* hexagonal iron palladium (P6_3/mmc): EAM (force field) average volume per atom 13.3 Å³/atom
* Tl2Ga2SeTe3 (Fmm2), +1.5% uniaxial strain along [100]: LDA average volume per atom 28.2 Å³/atom